Task: estimate the GFN1-xTB (tight binding) result for GeSi7C8 in P3m1.
Answer: electron effective mass 0.56 m0